Computed values

Within DFT (r2SCAN), Ru(i) in Si-I (neutral charge state, spin magnetic moment 2 μ_B) is found to have an on-site IFC of Ru (isotropic) of 7.2 eV/Å².